According to DFT-r2SCAN, Pd2BiSb (P-6m2) has a Bader volume averaged over Pd sites of 19.1 Å3, a Bader volume averaged over Bi sites of 24.5 Å3 and a Bader volume averaged over Sb sites of 23.9 Å3.
According to r²SCAN+rVV10, Rb8Rh3O8 (C2/m) has a Bader volume averaged over Rb sites of 27.0 Å3, a Bader volume averaged over Rh sites of 27.2 Å3 and a Bader volume averaged over O sites of 17.4 Å3.
At the DFT-r2SCAN level, K2Ca2(SO4)3 (P2_13) shows a Bader volume averaged over K sites of 20.9 Å3, a Bader volume averaged over Ca sites of 12.2 Å3, a Bader volume averaged over S sites of 3.5 Å3 and a Bader volume averaged over O sites of 17.5 Å3.
At the DFT-r2SCAN level, SrPd3Hf4O12 (Im-3) shows a Bader volume averaged over Sr sites of 14.7 Å3, a Bader volume averaged over Pd sites of 15.2 Å3, a Bader volume averaged over Hf sites of 9.9 Å3 and a Bader volume averaged over O sites of 11.8 Å3.
At the DFT-r2SCAN level, Ba2Cu5Ga4 (Fmmm) shows a Bader volume averaged over Ba sites of 26.8 Å3, a Bader volume averaged over Cu sites of 17.7 Å3 and a Bader volume averaged over Ga sites of 19.4 Å3.
At the r²SCAN+rVV10 level, Cu3ScTe4 (P-43m) shows a Bader volume averaged over Cu sites of 16.8 Å3, a Bader volume averaged over Sc sites of 11.3 Å3 and a Bader volume averaged over Te sites of 35.1 Å3.
At the DFT-r2SCAN level, Sc2RhCuIn4 (Amm2) shows a Bader volume averaged over Sc sites of 13.0 Å3, a Bader volume averaged over Rh sites of 23.2 Å3, a Bader volume averaged over Cu sites of 18.1 Å3 and a Bader volume averaged over In sites of 23.0 Å3.
At the r²SCAN+rVV10 level, Sc2S3-type diytterbium triselenide shows a Bader volume averaged over Yb sites of 15.1 Å3 and a Bader volume averaged over Se sites of 35.6 Å3.
According to DFT-r2SCAN, Ho5Tl3 (I4/mcm) has a Bader volume averaged over Ho sites of 21.4 Å3 and a Bader volume averaged over Tl sites of 39.1 Å3.
According to r²SCAN+rVV10, Cs2RbInSb2 (Ibam) has a Bader volume averaged over Cs sites of 44.7 Å3, a Bader volume averaged over Rb sites of 29.9 Å3, a Bader volume averaged over In sites of 25.9 Å3 and a Bader volume averaged over Sb sites of 56.6 Å3.
According to DFT-r2SCAN, Y2NiIrSi4 (Amm2) has a Bader volume averaged over Y sites of 14.9 Å3, a Bader volume averaged over Ni sites of 15.4 Å3, a Bader volume averaged over Ir sites of 25.5 Å3 and a Bader volume averaged over Si sites of 16.4 Å3.
According to r²SCAN+U, La2Fe2O7 (Fd-3m) has a Bader volume averaged over La sites of 17.4 Å3, a Bader volume averaged over Fe sites of 7.4 Å3 and a Bader volume averaged over O sites of 12.9 Å3.
At the DFT-r2SCAN level, Ti3VSn2N2 (P3m1) shows a Bader volume averaged over Ti sites of 9.9 Å3, a Bader volume averaged over V sites of 10.2 Å3, a Bader volume averaged over Sn sites of 25.2 Å3 and a Bader volume averaged over N sites of 11.7 Å3.
According to DFT-r2SCAN, ZrTi5Sn3 (P6_3/mcm) has a Bader volume averaged over Zr sites of 17.3 Å3, a Bader volume averaged over Ti sites of 13.8 Å3 and a Bader volume averaged over Sn sites of 28.0 Å3.
According to DFT-r2SCAN, SrGa12O19 (P63/mmc) has a Bader volume averaged over Sr sites of 16.6 Å3, a Bader volume averaged over Ga sites of 7.3 Å3 and a Bader volume averaged over O sites of 12.0 Å3.
According to r²SCAN+rVV10, P2S7 (P-1) has a Bader volume averaged over P sites of 10.3 Å3 and a Bader volume averaged over S sites of 27.7 Å3.
According to DFT-r2SCAN, La2Co3Ga (Fmmm) has a Bader volume averaged over La sites of 22.8 Å3, a Bader volume averaged over Co sites of 19.1 Å3 and a Bader volume averaged over Ga sites of 21.3 Å3.
According to r²SCAN+rVV10, C10H6Cl2N2S2 (P-1) has a Bader volume averaged over C sites of 8.9 Å3, a Bader volume averaged over H sites of 5.8 Å3, a Bader volume averaged over N sites of 16.3 Å3, a Bader volume averaged over S sites of 25.5 Å3 and a Bader volume averaged over Cl sites of 29.2 Å3.
At the r²SCAN+rVV10 level, K3ZnIn3Br8 (R-3m) shows a Bader volume averaged over K sites of 21.8 Å3, a Bader volume averaged over Zn sites of 12.0 Å3, a Bader volume averaged over In sites of 32.5 Å3 and a Bader volume averaged over Br sites of 39.8 Å3.
At the DFT-r2SCAN level, YScCo2Ge2 (P-3m1) shows a Bader volume averaged over Y sites of 16.2 Å3, a Bader volume averaged over Sc sites of 9.9 Å3, a Bader volume averaged over Co sites of 15.7 Å3 and a Bader volume averaged over Ge sites of 22.2 Å3.
According to DFT-r2SCAN, CrAu14Zn (Amm2) has a Bader volume averaged over Cr sites of 11.6 Å3, a Bader volume averaged over Au sites of 18.0 Å3 and a Bader volume averaged over Zn sites of 12.2 Å3.
According to r²SCAN+U, PuP4O12 (C2/m) has a Bader volume averaged over Pu sites of 15.1 Å3, a Bader volume averaged over P sites of 2.8 Å3 and a Bader volume averaged over O sites of 16.0 Å3.
At the DFT-r2SCAN level, Tm3Ni7B2 (P6_3/mmc) shows a Bader volume averaged over Tm sites of 14.2 Å3, a Bader volume averaged over Ni sites of 13.3 Å3 and a Bader volume averaged over B sites of 8.0 Å3.
At the DFT-r2SCAN level, Cs3Cm(PO4)2 (P-3m1) shows a Bader volume averaged over Cs sites of 33.1 Å3, an average QTAIM atomic volume of Cm of 17.6 Å3, a Bader volume averaged over P sites of 2.8 Å3 and a Bader volume averaged over O sites of 16.9 Å3.